First-principles data

crystal, case, functional, remark, non-dissociative adsorption energy (negative if bound) [eV]
amorphous Si3N4 surface with 4.3 NH2 nm⁻² and 4.3 NH nm⁻², "bis(cyclopentadienyl)ruthenium adsorbed, simulation cell cross-section 1.16 nm²", optB88-vdW//r²SCAN+rVV10, not checked against measurements; one patch of a glass that a learned potential made; the slab has a lower form, -0.90
a-SiO2 with 4.1 F/nm², "MoCl5 adsorbed, simulation cell cross-section 1.45 nm²", r²SCAN+rVV10, not checked against measurements; one patch of a glass that a learned potential made; the slab has a lower form, -0.67
amorphous Al2O3 surface with an OH density of 7.2 nm⁻², "bis(ethylcyclopentadienyl)ruthenium adsorbed, simulation cell cross-section 1.11 nm²", rev-vdW-DF2//r²SCAN+rVV10, not checked against measurements; includes a surface proton's move; one patch of a glass that a learned potential made; the slab has a lower form, -0.99
pristine Ru(0001), "(ethylcyclopentadienyl)(pyrrolyl)ruthenium adsorbed on a full inhibitor layer of bis(dimethylamino)dimethylsilane (bound by SiMe2(NMe2)2 → SiC6H17N2* + ½ H2; 1.9 per nm²), simulation cell cross-section 1.57 nm²", r²SCAN+rVV10, not checked against measurements; it binds more strongly between the inhibitors, -0.76
pristine W(110), "tetrakis(ethylmethylamido)hafnium adsorbed on a full inhibitor layer of bis(dimethylamino)dimethylsilane (bound by SiMe2(NMe2)2 → SiC4H12N* + C2H6N*; 1.3 per nm²), simulation cell cross-section 1.48 nm²", r²SCAN+rVV10, not checked against measurements, -0.85
bare TiN(100), "TiCl4 adsorbed on a full inhibitor layer of bis(dimethylamino)dimethylsilane (bound by SiMe2(NMe2)2 → SiC4H12N* + C2H6N*; 1.1 per nm²), 1.78 nm² cell", r²SCAN+rVV10, not checked against measurements, -3.06
bare Cu(111), "RuO4 adsorbed on a full inhibitor layer of pyrrole (bound by pyrrole → C4H4N* + ½ H2; 4.0 per nm²), less one molecule per cell,, 1.48 nm² cell", rev-vdW-DF2//r²SCAN+rVV10, not checked against measurements, -2.56
pristine Mo(110), "acetic acid adsorbed, simulation cell cross-section 1.12 nm²", RPBE//r²SCAN+rVV10, not checked against measurements; the adsorbed molecule has a nearly broken bond, -0.49
amorphous HfO2 surface with an OH density of 6.7 nm⁻², "HfCl4 adsorbed on a full inhibitor layer of ethanol (bound by EtOH + OH* → C2H5O* + H2O; 5.9 per nm²), less one molecule per cell,, simulation cell cross-section 1.19 nm²", ωB97M-V//r²SCAN+rVV10, not checked against measurements; it binds more strongly between the inhibitors; one patch of a glass that a learned potential made, -0.67